Simulation summary

DFT (r2SCAN) predicts that LiCuO (lithium copper oxide) (I4/mmm, #139) has a total magnetic moment per atom of 0.00 μ_B/atom.
DFT (r2SCAN) gives MoIrPt2 (I4/mmm) (remark: the magnetic order is undecided) a total magnetic moment per atom of 0.10 μ_B/atom.
DFT (r2SCAN) gives ScCo2P2 (scandium cobalt phosphide) (I4/mmm, #139) a total magnetic moment per atom of 0.00 μ_B/atom.
DFT (r2SCAN) predicts that Re25Ge4 (rhenium germanide) (I-43m, #217) has a total magnetic moment per atom of 0.00 μ_B/atom.
DFT (r2SCAN) predicts that NaTa2Si4N8 (Pnnm, #58) has a total magnetic moment per atom of 0.00 μ_B/atom.
DFT (r2SCAN) predicts that the Co-Cu compound Co3Cu4 (I4/mmm, #139) (remark: the magnetic order is undecided) has a total magnetic moment per atom of 0.00 μ_B/atom.
DFT (r2SCAN) gives lanthanum titanium oxynitride (LaTiO2N) (I2_12_12_1, #24) a total magnetic moment per atom of 0.00 μ_B/atom.
DFT (r2SCAN) gives BeGeSi5N8 (Pm) a total magnetic moment per atom of 0.00 μ_B/atom.
HSE06+D3 predicts that Ba8As2Se5 (I4/mmm, #139) has a total magnetic moment per atom of 0.00 μ_B/atom.
DFT (r2SCAN) predicts that Co18Pt6Cu3Si (cobalt platinum copper silicide) (P-3m1, #164) (remark: the magnetic order is undecided) has a total magnetic moment per atom of 1.28 μ_B/atom.
DFT (r2SCAN) gives lithium fluoride (LiF) (P6_3/mmc, #194) a total magnetic moment per atom of 0.00 μ_B/atom.
DFT (r2SCAN) predicts that BaNbF6 (R-3) (remark: the magnetic order is undecided) has a total magnetic moment per atom of 0.12 μ_B/atom.
DFT (r2SCAN) predicts that BaZr2TaC2N2 (R-3m, #166) has a total magnetic moment per atom of 0.00 μ_B/atom.
DFT (r2SCAN) gives Lu2Nb3N (lutetium niobium nitride) (P4/nmm, #129) a total magnetic moment per atom of 0.00 μ_B/atom.
r2SCAN+rVV10 predicts that cadmium tin arsenide (CdSnAs2) (P2/m, #10) has a total magnetic moment per atom of 0.00 μ_B/atom.
hybrid DFT (HSE06) gives AgGePH3I3 (Cc, #9) a total magnetic moment per atom of 0.00 μ_B/atom.
DFT (r2SCAN) predicts that Ca6PbSiO2 (Fm-3m, #225) has a total magnetic moment per atom of 0.00 μ_B/atom.
DFT (r2SCAN) gives the Pd-In compound Pd3In7 (Im-3m, #229) a total magnetic moment per atom of 0.00 μ_B/atom.
DFT-PBEsol gives HfNbC2 (hafnium niobium carbide) (R-3m, #166) a total magnetic moment per atom of 0.00 μ_B/atom.
DFT (r2SCAN) gives the K-Au-Bi compound K2AuBi (Cmcm, #63) a total magnetic moment per atom of 0.00 μ_B/atom.
DFT (r2SCAN) gives Lu15TaW7TcO48 (P1, #1) a total magnetic moment per atom of 0.00 μ_B/atom.
DFT (r2SCAN) gives Sc3CSe2 (P-3m1, #164) a total magnetic moment per atom of 0.00 μ_B/atom.
DFT (r2SCAN) predicts that the Y-Pd-Tl compound YPd5Tl2 (I4/mmm, #139) has a total magnetic moment per atom of 0.00 μ_B/atom.
DFT (r2SCAN) predicts that Mo4AuN2 (molybdenum gold nitride) (P6_3/mmc, #194) has a total magnetic moment per atom of 0.00 μ_B/atom.